Simulation summary

| Compound | Case | Theory | Remark | Result |
|---|---|---|---|---|
| bare Ru(0001) | reaction Ru(tmm)(CO)3 → C7H5O3Ru* + H* (by C-H scission; Ru(tmm)(CO)3 = tricarbonyl(trimethylenemethane)ruthenium) at a full inhibitor layer of phenylphosphonic acid (bound by PhPO3H2 → PC6H6O3* + ½ H2; 1.9 per nm²), 1.57 nm² cell | r2SCAN+rVV10 | the inhibitors move aside, over an unknown barrier | reacting C-H distance at the transition state 1.54 Å; reacting H-Ru distance at the transition state 1.63 Å; reacting C-Ru distance at the transition state 2.18 Å |
| clean W(110) surface | reaction Hf(NMe2)4 → C8H23HfN4* + H* (by C-H scission; Hf(NMe2)4 = tetrakis(dimethylamido)hafnium) at a full inhibitor layer of (dimethylamino)dimethyl(octyl)silane (bound by SiMe2(nOct)(NMe2) → SiC11H26N* + CH3*; 1.3 per nm²), supercell area of 1.48 nm² | r2SCAN+rVV10 | - | reacting C-H distance at the transition state 1.87 Å; reacting H-W distance at the transition state 2.13 Å; reacting C-W distance at the transition state 3.97 Å |